Q: What does HSE06 give for rhombohedral RbNaPb2O3 (R32)?
A: The net magnetization is 0.00 μB per atom.

Q: What does r²SCAN give for orthorhombic SrBeF4 (strontium tetrafluoroberyllate) (Pna2_1)?
A: The volume is 12.2 Å3/atom.